orthorhombic WMoAsP (space group Pmm2), +1.5% uniaxial deformation along [010]
functional: PBE
maximum distance from W to its first-shell neighbors: 2.587 Å
average Poisson strain: -0.592 %

monoclinic ZrW2TiSi4 (space group Pm), -0.75% (001) biaxial strain
functional: PBE
maximum distance from W to its first-shell neighbors: 2.702 Å
strain component in the direction normal to (001): 0.776 %

monoclinic W2Mo2S3Se5 (space group Pm), -1.2% (001) biaxial strain
functional: PBE+D3(BJ)
maximum distance from W to its first-shell neighbors: 2.531 Å
strain component in the direction normal to (001): 0.441 %

WMoO6 (space group Pmm2), -1.2% biaxial strain in the (001) plane
functional: PBE
maximum distance from W to its first-shell neighbors: 1.899 Å
strain component in the direction normal to (001): 1.694 %

monoclinic W2Mo5 (space group C2/m), at 7.5 GPa
functional: r²SCAN
maximum distance from W to its first-shell neighbors: 2.720 Å
ΔV/V_0: -2.470 %

orthorhombic W3Ge2Si4 (space group Fmm2), +1.2% uniaxial deformation along [010]
functional: PBEsol
maximum distance from W to its first-shell neighbors: 2.700 Å
average Poisson strain: -0.159 %

monoclinic WGeSi (space group Cm), +2% uniaxial deformation along [010]
functional: r²SCAN
maximum distance from W to its first-shell neighbors: 2.711 Å
average Poisson strain: -0.263 %

monoclinic W3MoSi8 (space group P2/m), +1.6% uniaxial deformation along [001]
functional: PBEsol
maximum distance from W to its first-shell neighbors: 2.651 Å
average Poisson strain: -0.237 %

orthorhombic WTiO4 (space group Cmmm), +3% uniaxial deformation along [100]
functional: PBE
maximum distance from W to its first-shell neighbors: 2.029 Å
average Poisson strain: -0.547 %

orthorhombic WMo (space group Cmmm)
functional: PBEsol
maximum distance from W to its first-shell neighbors: 2.728 Å

orthorhombic Ti2NbWCo8 (space group Pmm2)
functional: PBEsol
maximum distance from W to its first-shell neighbors: 2.855 Å

SnWO5 (space group Pmn21), +0.8% uniaxial strain along [001]
functional: PBE
maximum distance from W to its first-shell neighbors: 2.100 Å
average Poisson strain: -0.214 %

W4Se3Te5 (space group Pm), +1% biaxial strain in the (001) plane
functional: r2SCAN+D3(BJ)
maximum distance from W to its first-shell neighbors: 2.868 Å
strain component in the direction normal to (001): -0.835 %

monoclinic HfWO5 (space group Pm), +2% (100) biaxial strain
functional: PBE
maximum distance from W to its first-shell neighbors: 2.071 Å
strain component in the direction normal to (100): -1.253 %